Calculated properties

DFT-PBEsol gives K3ClI2 in P-3m1 a Θ_D (elastic) of 153.3 K.
optB86b-vdW predicts that BaRuN in P4_2/mmc has a calculated electronic band gap of 0.00 eV.